Calculated properties

Compound; Space group; Case; Functional; Remark; Formation energy E_f [eV]
orthorhombic TaWC2; Pmm2; point defect Vac_C^× (next to 4 Ta and 2 W), 32-atom cell, from the pure elements; MACE-MPA-0 (machine-learned potential); -; 1.44
trigonal W2Mo2S3Se5; P3m1; point defect Mo_W^× (site 1 of 2), 36-atom cell, from the pure elements; PET-OMat-S (machine-learned potential); doubtful: it includes the strain energy of another functional's geometry; -0.29
tetragonal TaMoCo6; P4/mmm; point defect Vac_Co^× (next to 8 Co and 4 Mo), 32-atom cell, from the pure elements; r2SCAN+rVV10; doubtful: it includes the strain energy of another functional's geometry; 2.40
monoclinic InGaN2; Cm; point defect Vac_Ga^× (site 2 of 3), 36-atom cell, from the pure elements; PBE; -; 6.80
Nb2AsP; Imm2; neutral As vacancy, 36-atom cell, from the pure elements; PET-OMat-S (machine-learned potential); -; 3.63
tetragonal Cr2Tl; I4/mmm; point defect Vac_Tl^×, 27-atom cell, Tl-rich; PET-MAD-S 1.6 (machine-learned potential); -; -0.17
trigonal SnSi2C3; P3m1; point defect Vac_Sn^×, 24-atom cell, from the pure elements; PW91; -; 4.47
trigonal Ga2AlSb3; P3m1; point defect Vac_Al^×, 24-atom cell, from the pure elements; revPBE; doubtful: it includes the strain energy of another functional's geometry; 1.90
trigonal Te; P3221; neutral O interstitial, 27-atom cell, from the pure elements; SevenNet-l3i5 (machine-learned potential); doubtful: it includes the strain energy of another functional's geometry; -0.32
rhombohedral TaNbCN; R3m; point defect O_i^×, 28-atom cell, from the pure elements; LDA; -; 0.32
trigonal GaAl2N3; P3m1; point defect Al_Ga^×, under +2% of biaxial strain in the (0001) plane ({111} on the underlying cubic axes), 24-atom cell, from the pure elements; r²SCAN; doubtful: it includes the strain energy of another functional's geometry; -1.89
monoclinic Hf3Zr3CN5; Cm; point defect Vac_Hf^× (site 1 of 3), 36-atom cell, from the pure elements; PBE; -; 4.71